Task: estimate the r2SCAN meta-GGA result for an O atom (neighbours Zn at 2.00 Å (which has 4 O), Zn at 2.04 Å (4 O), In at 2.14 Å (5 O), In at 2.20 Å (4 O); 3.53 Å from the defect) at an O vacancy holding one H (charge 0; as H on metal; the missing O was bonded to 3 In and 1 Zn; nearest metals In at 1.8 Å, Zn at 2.2 Å, In at 2.5 Å, In at 2.7 Å and In at 2.8 Å) in low-density a-InGaZnO₄ model with ρ = 5.53 g·cm⁻³ (remark: a learned potential made the glass; it may ionize in a larger cell; this form is never the stable one in HSE06).
Answer: site-projected s spin magnetisation (PAW sphere) 0.010 electrons and p spin population ρp inside the atom's PAW sphere 0.072 electrons